{"compound": "Zn4Sn4PNAs6", "space_group": "#1", "method": "GGA-PBEsol", "energy of mixing from Zn2Sn2PAs3 and Zn2Sn2NAs3 in the C2 structure [meV/atom]": 13.63}